Computed values

Q: What does optB88-vdW//rev-vdW-DF2 give for NiCl* -> Ni* + Cl* on Ni/Si-terminated NiSi (111) (remark: this method puts whole depositions too far uphill)?
A: The reaction energy E<sub>rxn</sub>, non-interacting separate adsorbates is -0.19 eV.

Task: estimate the optB88-vdW//rev-vdW-DF2 result for the reaction CH3CH(CH3)NCH* → CH3CH(CH3)N* + CH* on Al/Ni-terminated NiAl(110) (remark: not checked against measurements).
Answer: reaction energy E<sub>rxn</sub>, non-interacting separate adsorbates -0.29 eV

Q: What does HSE06-D3(BJ)//r²SCAN+rVV10 give for the reaction [C7H17NO2Si]H* + MoCl5 → [C7H17NO2Si]MoCl4* + HCl at a full inhibitor layer of (3-aminopropyl)triethoxysilane (bound by APTES + H* → SiC7H18NO2* + C2H6O; 1.4 per nm²), less one molecule per cell, on amorphous SiO<sub>2</sub> with 4.1 OH/nm² (supercell area of 1.45 nm²) (remark: not checked against measurements; one patch of a glass that a learned potential made; the slab has a lower form)?
A: The energy of the adsorbed products relative to the separated reactants is -0.64 eV.

Task: estimate the rev-vdW-DF2 result for cleavage of oxygen from surface-bound MoOBr<sub>4</sub>, with MoBr<sub>4</sub> and O both staying adsorbed, on Mo<sub>3</sub>Si(110) terminated by silicon (remark: this method puts whole depositions too far uphill).
Answer: reaction energy E<sub>rxn</sub>, non-interacting separate adsorbates -0.25 eV

Q: What does r²SCAN+rVV10//rev-vdW-DF2 give for the step Al(CH<sub>3</sub>)(ad) + H(ad) → CH<sub>4</sub>(ad) + Al(ad) on the Mo (111) facet (remark: this method puts whole depositions too far uphill)?
A: The reaction energy E<sub>rxn</sub>, non-interacting separate adsorbates is 0.24 eV.

Task: estimate the optB88-vdW//rev-vdW-DF2 result for N<sub>2</sub>H<sub>4</sub>* → NH<sub>2</sub>NH* + H* on Ir(211) (remark: not checked against measurements).
Answer: reaction energy E<sub>rxn</sub>, non-interacting separate adsorbates -0.48 eV

Q: What does ωB97M-V//r²SCAN+rVV10 give for the reaction MoO2Cl* + H2 → MoHO2* + HCl on amorphous HfO2 with 6.7 OH per nm², carrying the product of O-H* + MoO2Cl2 → O-MoO2Cl* + HCl (1.19 nm² cell) (remark: not checked against measurements; one patch of a glass that a learned potential made)?
A: The energy of the separated products relative to the separated reactants is 1.19 eV.

Q: What does rev-vdW-DF2//r²SCAN+rVV10 give for the reaction aniline → NHPh* + H* (by N-H scission) on bare (111) face of copper (supercell area of 0.88 nm²) (remark: not checked against measurements)?
A: The annealed-surface reaction energy, separated reactants to adsorbed products is -0.26 eV.

Task: estimate the r²SCAN+rVV10 result for the reaction N-AlEt2* + H → N-AlEt(CH2CH2)* + H2 (hydrogen abstraction by a radical; following N-H* + AlEt3 → N-AlEt2* + C2H6; the grafted Al is bonded to one N and one NH2 of the surface) on AlN(10-10) with NH<sub>2</sub> and H coadsorbed on all surface Al and N sites, respectively (one per site) (simulation cell of area 0.93 nm²) (remark: not checked against measurements).
Answer: energy of the separated products relative to the separated reactants -0.52 eV, pre-desorption reaction energy E<sub>rxn</sub> (vs. separated reactants) -0.59 eV and energy required to desorb the gaseous product 0.07 eV

Task: estimate the rev-vdW-DF2//r²SCAN+rVV10 result for the reaction O-H* + MoOF4 → O-MoF4(OH)* on hydroxylated monoclinic ZrO<sub>2</sub>(-111) with 4.5 bridging OH nm⁻² (supercell area of 1.33 nm²) (remark: not checked against measurements; other bonds change too).
Answer: energy of the adsorbed products relative to the separated reactants -2.23 eV

Task: estimate the rev-vdW-DF2 result for the reaction CHCHCHC* → CCHCHC* + H* on Rh(211) (remark: not checked against measurements).
Answer: reaction energy E<sub>rxn</sub>, non-interacting separate adsorbates -0.11 eV

Q: What does HSE06-D3(BJ)//r²SCAN+rVV10 give for the reaction C6H4N3* + H2O → benzotriazole + OH* at a full inhibitor layer of benzotriazole (bound by benzotriazole + NH2* → C6H4N3* + NH3; 3.4 per nm²) on amorphous Si<sub>3</sub>N<sub>4</sub> surface with 4.3 NH<sub>2</sub> nm⁻² and 4.3 NH nm⁻² (supercell area of 1.16 nm²) (remark: r2SCAN+rVV10 missed its lab check on layers' densities and losses; its edge-sharing tetrahedra may be unusually reactive; one patch of a glass that a learned potential made; the slab has a lower form)?
A: The energy of the adsorbed products relative to the separated reactants is -0.65 eV, the energy of the separated products relative to the separated reactants is -0.17 eV and the gaseous product desorption energy is 0.49 eV.